Calculated properties

compound  system  method  result
F at the Σ3 (112)[1-10] symmetric tilt grain boundary (coherent twin) in bcc Mo  interstitial, 1.37 solute atoms per nm²  DFT (r2SCAN)  d_min(F-Mo) 2.09 Å; F solute Bader net charge -0.83 e; expansion normal to the boundary relative to the clean boundary 0.09 Å
Al(N(CH3)2)3F adsorbed on Al-terminated Al3Ti(110)  -  rev-vdW-DF2  minimum Al(ads)-Al(surf) bond distance 3.09 Å; shortest N–Al bond length between adsorbate and surface 2.04 Å; maximum Al-N bond length within the adsorbate 2.02 Å; maximum C-N bond length within the adsorbate 1.50 Å; intra-adsorbate Al–F bond length 1.70 Å